Simulation summary

Formula & Space group & Case & Functional & Mean outward shift of the defect site's first shell of neighbours [Å] & Largest shift of a host atom [Å] \\
\hline
Sb2S3 & R-3m & neutral S-on-Sb antisite, under +1.5% of biaxial strain in the (0001) plane, 35-atom cell & PBE+D3(BJ) & -0.005 & 0.153 \\